Computed values

Crystal & Space group & Functional & ΔE$_{f}$ [eV atom⁻¹] & observed \\
\hline
Ru3Au5 & P3m1 & r²SCAN & 0.11 & - \\
Sr$_{3}$LaNb$_{3}$O$_{12}$ & R3 & r2SCANh & -3.29 & - \\
Zn$_{2}$GaO$_{3}$(NO$_{3}$) & Cmc2$_{1}$ & r2SCAN+rVV10 & -1.27 & - \\
CaAlC2 & P-31m & r2SCAN+rVV10 & -0.09 & - \\
MgGa$_{2}$SiAs$_{4}$ & P$\bar{4}$2m & r2SCAN+rVV10 & -0.36 & - \\
CaNi2Si2 & I4/mmm & r²SCAN & -0.65 & - \\
Ge$_{2}$Sb$_{2}$Se$_{7}$ & Cmcm & r2SCAN+rVV10 & -0.26 & - \\
VPt$_{2}$Sb$_{3}$ & R$\bar{3}$ & r2SCAN+rVV10 & -0.21 & - \\
NbTeF$_{2}$ & R$\bar{3}$ & r2SCAN+rVV10 & -2.07 & - \\
MgFeAg$_{2}$ & Pmma & r²SCAN & -0.09 & - \\
Sc$_{2}$WMn$_{6}$ & I4$_{1}$/amd & PBEsol & -0.07 & - \\
ZnAl$_{2}$SiO$_{6}$ & Aem2 & r²SCAN & -2.90 & - \\
Co$_{21}$Ga$_{2}$B$_{6}$ & Fm$\bar{3}$m & r²SCAN & -0.11 & - \\
YIrB & P2$_{1}$/c & r²SCAN & -0.82 & - \\
CuSi$_{2}$ & Pmma & r²SCAN & 0.01 & - \\
K$_{2}$SiO$_{3}$ & Cmcm & r²SCAN & -2.52 & K2SiO3 (phase not stated): formation enthalpy -365.9 kcal/mol (298 K) \\